First-principles data

According to DD-r²SCAN, the (C<sub>Si</sub>–C<sub>Si</sub>) defect complex in quartz (silicon(IV) oxide) (P3<sub>2</sub>21, No. 154) (in its lowest form at each charge) (remark: not checked against measurements) has a relaxation volume at charge +1, Fermi level at the top of the valence band of -23.7 Å3 and a relaxation volume ΔV<sub>rel</sub> of the +1 charge state, Fermi energy at the conduction band edge of -3.0 Å3.

At the harmonic transition-state theory on RPBE//rev-vdW-DF2 level, the reaction SiHCl3* → SiHCl2* + Cl* on Si-terminated tetragonal MoSi2(112) precovered with 3.6 (Cp) per nm² (1.65 nm² cell) (remark: the layer rearranges into a higher form than its reference, and a lower one may exist; the barrier may be too high, as the path starts above the reactants' lowest state; the search may have missed a lower arrangement of the layer; DFT didn't follow the whole path) shows a 300 °C reverse rate constant per site at unit coverages, log10(k/s⁻¹) of -4.8.

At the PBEsol ΔSCF on r²SCAN+rVV10 geometries level, a C atom (bonded to 2 C and O, and to O of the surface) of intact adsorbed acetylacetone (enol) on bare amorphous Al2O3 (coverage 0.90 per nm²) (remark: not checked against measurements; one small patch, and a learned potential made the glass; at best metastable, as a reacted form is lower) shows a C 1s binding energy shift vs. gas-phase acetylacetone (reference C bonded to O and 2 C, bond lengths to non-H atoms 1.25, 1.43 and 1.50 Å) of 1.30 eV.

According to RPBE on r²SCAN+rVV10 geometries, one Li atom on free-standing pristine graphene, at 2% biaxial tension (remark: not checked against measurements) has a through-sheet diffusion barrier from where the atom lands of 6.76 eV.

At the PBEsol on HSE06 geometries level, the Rh<sub>i</sub> defect in 4H-carborundum (4H polytype, charge +1, spin 1, about C3v symmetry, nucleus: Si with 4 C at 1.86 to 1.95 Å and 1 Rh at 2.57 Å, 2.57 Å from the atom with the most spin, mean of 3 alike) (remark: the ground state is unsure; the isotropic part lacks core polarization) shows a Fermi-contact hyperfine coupling a for silicon-29 of -13.7 MHz and an A<sub>dip</sub>(²⁹Si) (A∥ = A<sub>iso</sub> + 2A_dip) of 0.77 MHz.

At the r2SCAN level, the (Si<sub>Y</sub>–Ge<sub>Y</sub>) defect complex in bixbyite yttrium(III) oxide (in its lowest form at each charge) (remark: not checked against measurements) shows a relaxation volume at charge -2, Fermi level at the top of the valence band of 4.2 Å3, a relaxation volume ΔV<sub>rel</sub> of the -2 charge state, Fermi energy at the conduction band edge of -4.5 Å3, a biaxial strain coefficient of the defect formation energy ((001) plane, tensile positive), lowest value over all orientations, charge state -2, Fermi energy at the valence-band edge of -52 meV/%, an upper bound over defect orientations of the formation energy change per unit tensile biaxial strain in the (001) plane, charge -2, Fermi level at VBM of -32 meV/%, a minimum ∂E<sub>form</sub>/∂ε over orientations, uniaxial tension along [110] with lateral relaxation, charge state -2, Fermi level at E<sub>v</sub> of -99 meV/% and a maximum strain derivative of the defect formation energy over orientations, uniaxial tension along [110], charge state -2, Fermi level at the VBM of 57 meV/%.

At the r²SCAN+rVV10 level, CoCp2 adsorbed on bare Rh(111) (coverage 1.01 per nm², intact) (remark: partly dissociated, with a bond stretched by over 18%) shows a Bader charge on the adsorbate (net, positive for electron loss) of -0.13 e and an adsorbate spin magnetic moment from Hirshfeld partitioning (absolute value) of 1.73 Bohr magnetons.

According to DD-PBE0 on HSE06 geometries, the (F<sub>i</sub>–N<sub>O</sub>) defect complex in m-zirconium oxide (charge -1, spin 1/2, on the O site with 3 Zr at a mean 2.09 Å, about C1 symmetry, nucleus: Zr with 7 O at 2.05 to 2.29 Å, 4.4 Å from the atom with the most spin) (remark: this charge is never the stable one) has an e²qQ/h (⁹¹Zr) of -29.6 MHz and a ∫(ρ↑ − ρ↓) dV over the atom's Voronoi cell of 0.004 electrons.